Task: estimate the r2SCAN+rVV10 result for (ethylcyclopentadienyl)(pyrrolyl)ruthenium adsorbed on TiN(111) with θ(O) = 1 at the next N sites and θ(H) = 1/3 on top of the O (A = 0.93 nm² per cell).
Answer: shortest N–H distance between the molecule and the surface (N in the molecule, H in the surface) 1.54 Å and net molecular charge in the adsorbed state (Bader partitioning) 0.09 e

Task: estimate the ωB97M-V/SMD//B3LYP-D4 result for the cleavage of the Si–Ge bond by aqueous HF₂⁻ in the SiH₂(OH)-GeH₃ cluster model of SiGe (3 extra explicit H2O, [etchant] = 1 M, associative pathway) (remark: this method missed its lab check).
Answer: ΔG(separated reactants → reactant complex) at 25 °C 19.0 kJ mol⁻¹, Gibbs energy change at 25 °C on going from the separated reactants to transition state 1 (Si-F formation accompanied by 2 H transfers) 50.2 kJ mol⁻¹, free-energy difference at 25 °C (first intermediate, an adduct, minus separated reactants) 29.1 kJ mol⁻¹, G(TS2) − G(separated reactants) for the Si–Ge bond-breaking step at 25 °C 43.0 kJ mol⁻¹, ΔG of the second intermediate vs. separated reactants (bond broken, new group bound to the center, 25 °C) 26.4 kJ mol⁻¹ and free energy of the H-transfer transition state TS3 relative to the isolated reactants at 25 °C 42.8 kJ mol⁻¹

Q: What does PBEsol give for antisite mixing between the sublattices of tantalum disilicide in P6₂22 (S_LRO = 0.50, versus 1 for the ordered crystal and 0 for random site occupancy) (remark: the lattice partly rebuilt itself on relaxing; a cell changed shape, which a film might not allow)?
A: The typical nearest-neighbour Ta–Ta separation is 2.86 Å, the typical interatomic distance from tantalum to the closest silicon atom is 2.57 Å and the typical nearest-neighbour Si–Si separation is 2.46 Å.

Task: estimate the CCSD(T)//ωB97X-D3(BJ) result for dissociative electron attachment to gas-phase CF₃CHF yielding C₂HF₃⁻ + F (parent molecule: 1,2,2,2-tetrafluoroethyl radical) (remark: not checked against measurements).
Answer: minimum energy thermochemically required for the reaction at 0 K 3.51 eV

Q: What does CCSD(T)//ωB97X-D3(BJ) give for gaseous SiEtCl3 (name: trichloro(ethyl)silane)?
A: The adiabatic electron affinity EA_ad is 0.21 eV.

Task: estimate the HSE06 result for diffusion of interstitial manganese in sinoite (disilicon dinitride oxide) (path: the lowest for long-range travel along one line, charge +2) (remark: not checked against measurements).
Answer: migration energy barrier 0.67 eV and activation volume for migration (positive when the barrier increases with pressure) 8.4 Å3

Task: estimate the r2SCAN+rVV10 result for antiparallel bilayer HfSe₂ sliding from AbC AcB to AbC BaC stacking (biaxial strain ε = -4%, site order: bottom to top, uppercase = anion) (remark: not checked against measurements).
Answer: theoretical shear strength for interlayer slip 260 MPa, monolayer 2D elastic constant C11 100.3 N/m and monolayer 2D elastic constant C12 24.8 N/m

Task: estimate the harmonic transition-state theory on optB88-vdW//rev-vdW-DF2 result for cyclo[C(CCH)CHCHCHCH]* → cyclo[C(C)CHCHCHCH]* + CH* on the Mo(110) surface (remark: the same calculation in rev-vdW-DF2 missed its lab check on barriers).
Answer: log10(k1/s⁻¹), forward step, T = 200 °C 1.9, log10(k1/s⁻¹), forward step, T = 300 °C 4.0, log10(k1/s⁻¹), forward step, T = 400 °C 5.4 and log10(k_rev/s⁻¹) at 300 °C, per site at unit coverages 2.6

Task: estimate the transition-state theory on r2SCAN+rVV10 result for the etch step *NbOF + *F → NbOF2(g) (the Nb is an adatom, and takes F from the terrace) on Nb(110) bearing 0.8 terrace F per nm² (surface area of 1.23 nm² per cell) (remark: not checked against measurements; a higher saddle may lie on the way; the products lie above the transition state).
Answer: log10 of the rate constant for crossing the barrier (in s⁻¹) at 25 °C 1.7, log10 of the rate constant for crossing the barrier (in s⁻¹) at 250 °C 6.5 and log10 of the rate constant for crossing the barrier (in s⁻¹) at 600 °C 9.1

Task: estimate the ωB97M-V/SMD//B3LYP-D4 result for water-induced Ge–O bond scission in aqueous Ge(OH)₃-OGe(OH)₃ (a molecular model of GeO₂) (+3 explicit H2O, pure H2O, associative) (remark: this method missed its lab check).
Answer: activation free energy at 25 °C (largest rise from the reactants or any earlier minimum) 49.2 kJ mol⁻¹ and log10(k_Eyring/s⁻¹) per bond at 25 °C in pure water 4.2

Q: What does PBE0-D3(BJ) give for gaseous HfCl3(SMe)?
A: The shortest Hf–Cl bond distance between the central atom and a ligand is 2.303 Å, the r_max(Hf–Cl), central atom to ligand is 2.320 Å, the coordination bond length Hf-S, central atom to ligand is 2.370 Å, the IAO charge on the central Hf is 1.15 e and the q(Hf) of the central atom from Bader analysis is 2.35 e.

Q: What does rev-vdW-DF2//r2SCAN+rVV10 give for the etch step (*N)2(*NH)TiF + H2O(g) → (*N)2TiF(OH)···*NH2 (H2O adding across the Ti-N back bond (to *NH); Ti in place of the reacting Si atom) on NH₂/NH-terminated β-Si₃N₄(0001) (6.0 NH₂/nm², 6.0 NH/nm²) (simulation cell of 1.50 nm²) (remark: r2SCAN+rVV10 missed its lab check on barriers)?
A: The energy barrier from the adsorbed reactants to the transition state is 0.72 eV, the TS energy relative to isolated reactants is 0.20 eV and the energy barrier for the reverse reaction is 0.56 eV.

Q: What does ωB97M-V//ωB97X-D3(BJ) give for the gas-phase dissociation SiI(OMe)⁺ → Si(OMe)⁺ + I (remark: not checked against measurements)?
A: The energy of dissociation at 0 K is 0.45 eV.

Q: What does rev-vdW-DF2 give for free-standing 1T-SnSe₂ monolayer with F at the Se site (remark: depends on the cell's size; a lower bound, as the guest's own compounds aren't counted; not checked against measurements)?
A: The formation energy in charge state 0, Sn-rich conditions, with F in equilibrium with F₂ gas is -3.07 eV and the formation energy in charge state 0, Se-rich conditions, with F in equilibrium with F₂ gas is -2.66 eV.

Task: estimate the r2SCAN molecular dynamics result for one impact of a neutral 4 eV Xe atom on bare (111) face of Pt (45° off normal, 0 K slab, initial line of flight 1.34 and 1.03 Å from two Pt atoms of the top layer, depth z positive into the slab from the outermost host atom) (remark: one trajectory, not a mean).
Answer: substrate kinetic energy Ek at 1.3 fs 0.00 eV, substrate kinetic energy Ek at 27.2 fs 0.00 eV, substrate kinetic energy Ek at 53.6 fs 0.00 eV, substrate kinetic energy Ek at 80 fs 0.00 eV, substrate kinetic energy Ek at 107 fs 0.01 eV and substrate kinetic energy Ek at 136.1 fs 0.11 eV

Q: What does r2SCAN+rVV10 give for initially bare amorphous InGaZnO4, after adsorbing 0.9 HF per nm² (1.16 nm² cell) (remark: from a provisional projection; one patch of a glass that a learned potential made)?
A: The mean ICOHP of the intact back bonds to Ga, In before the modification (surface O bonded to 1 H of the added atoms) is -6.38 eV and the mean ICOHP of the intact back bonds to Ga, In after the modification (surface O bonded to 1 H of the added atoms) is -4.29 eV.